DFT results

beta-Ga$_2$O$_3$ (space group C2/m, No. 12), Sr atom occupying a Ga lattice site ($\mathrm{Sr_{Ga}}$), charge +1, spin 1, on the Ga site with 6 O at a mean 2.00 Å, about Cs symmetry, nucleus: Ga with 4 O at 1.81 to 1.89 Å, 1.89 Å from the atom with the most spin, mean of 2 alike by HSE06 (remark: a lower, rearranged state exists) => quadrupole coupling eQVzz/h of ⁶⁹Ga 23.5 MHz, field-gradient asymmetry η 0.77, net spin on the atom (in its Voronoi cell) -0.004 electrons, net s spin on the atom (in its PAW sphere) -0.004 electrons, net p spin on the atom (in its PAW sphere) -0.006 electrons, net d spin on the atom (in its PAW sphere) 0.004 electrons
fluorinated monoclinic HfO2(-111), with 18.3 F per nm², C atom (bonded to 3 H and Al; one of 2 alike) of intact adsorbed AlMe2(OiPr), coverage 0.76 per nm² by PBEsol ΔSCF on r2SCAN+rVV10 geometries (remark: its lab check passed, but had no case like this; the surface is metastable, as it has a lower form; a bond of the surface opens) => core-level C 1s binding energy (from the vacuum level of the adsorbate-free surface, calibrated to one measured line) 289.50 eV
L10 TiAl(101) / 7.2 Cl atoms per nm² / L10 TiAl(101) junction, listed from the bottom up, close-packed rows parallel, the two leads aligned by PBEsol + Landauer transport (remark: the same calculation in r2SCAN missed its lab check on sharp joins of pure metals; an idealized interface; its magnetic state is unsure; a lower structure may exist) => specific resistance of one spin channel alone (spin up) 4.83 fΩ m², specific resistance of one spin channel alone (spin down) 4.83 fΩ m²
β-Si3N4(0001) with 6.0 NH2 and 6.0 NH per nm², band of the C-C stretch of CH3 bonded to C (mixed with the rock of CH3 bonded to C; the higher in wavenumber of 2 such; 2 modes per cell) at the reacting site after the step N-H* + Hf(NEtMe)4 → N-Hf(NEtMe)3* + HNEtMe, 1.5 nm² cell by r2SCAN+rVV10 (remark: the product may have lower forms) => mean length of the stretching bonds 1.530 Å, Cartesian force constant between the bond's two atoms (along the bond) 16.7 eV/Å², share of the named motion in the band 36 %
amorphous InGaZnO$_4$ (a-InGaZnO$_4$), O atom (bonded to 2 In and 2 Ga; 3.07 Å from the defect) at interstitial H (charge +1; as a hydroxyl; nearest metals Ga at 2.5 Å, Ga at 2.5 Å, In at 2.8 Å, In at 2.8 Å and Ga at 3.2 Å) by HSE06 on r2SCAN geometries (remark: such values missed their lab check; a learned potential made the glass; includes a lasting rearrangement of the glass) => quadrupole coupling C_Q of ¹⁷O -1.61 MHz
GaAs(110), with one OH on each top Ga and one H on each top As, band of the torsion of OH bonded to Ga (the highest in wavenumber of 3 such; one mode per cell) at the reacting site after the step O-H* + MoO2Cl2 → O-MoO2Cl* + HCl, 1.4 nm² cell by PBEsol (remark: not checked against measurements; the product may have lower forms; rough, from few k-points) => infrared intensity (per cell, summed over both in-plane directions) 29 km/mol
4H-SiC (space group P6$_3$mc, No. 186), O-S pair ($\mathrm{O_{C}}$–$\mathrm{S_{C}}$), 4H polytype, charge 0, on the C site with 4 Si at 1.89 Å and the C site with 4 Si at 1.88 to 1.90 Å by r2SCAN => Bader charge of C (one atom 2.8 Å from the defect's centre) -2.67 e, Bader charge of Si (one atom 2.9 Å from the defect's centre) 1.86 e, Bader charge of C (one atom 3.0 Å from the defect's centre) -2.71 e, Bader charge of Si (one atom 3.1 Å from the defect's centre) 2.74 e, Bader charge of Si (one atom 3.2 Å from the defect's centre) 2.73 e, Bader charge of C (one atom 3.4 Å from the defect's centre) -2.75 e
Si dangling-bond defect of the N_2O≡Si type near the interface of Si$_4$O$_5$N$_2$ on Si(001), 1.9 Å into the amorphous Si4O5N2 from interface 1, total charge 0, reaction: Si-Cl + H2O → Si-OH + HCl by r2SCAN+rVV10 (remark: one path at one site in one model; not checked against measurements) => reaction energy (final less initial state) -0.39 eV
Si (space group Fd$\bar{3}$m, No. 227), F interstitial at the perfect screw dislocation, Burgers vector 1/2⟨110⟩, line along ⟨110⟩, core structure: glide set, reconstructed with a double period, one defect per 15.4 Å of line by HSE06 on r2SCAN geometries (remark: the same calculation in r2SCAN missed its lab check) => binding energy to the dislocation (positive if they attract, charge +1) 1.26 eV, binding energy to the dislocation (positive if they attract, charge -1) 1.29 eV
a free-standing (001) film of 2 cation layers cut from tetragonal (P42/nmc) ZrO2, indexed on a 3.6 × 3.6 × 5.2 Å cell, with 2 H2O taken up on each face per 26 Å² cell by r2SCAN+rVV10 (remark: this method missed its lab check; it may have no barrier to the lower form; only metastable) => surface energy (mean of both faces, relative to the crystal and free H2O at 0 K) 0.0 J/m2, energy change from the bare film (per H2O taken up, negative if favorable) -1.242 eV
gas-phase conversion of Ru(OH)$_2$F$_3$ to Ru(OH)$_3$F$_2$ via protonolysis by H$_2$O with release of HF by ωB97X-D3(BJ) => Ru-O distance (new bond in the first product) 1.80 Å, Ru-O Mayer bond order (new bond in the first product) 1.07, Hirshfeld charge on the Ru in the first product 0.87 e, H-F distance (new bond in the second product) 0.93 Å, H-F Mayer bond order (new bond in the second product) 0.97
Ti$_5$Si$_3$ (space group P6$_3$/mcm, No. 193), B bound to the Si vacancy by PBEsol on rescaled r2SCAN geometries (remark: not checked against measurements) => log10 of the vacancies per host atom needed to trap half of the B (100 °C) -24.6, log10 of the vacancies per host atom needed to trap half of the B (400 °C) -14.2, log10 of the vacancies per host atom needed to trap half of the B (800 °C) -9.4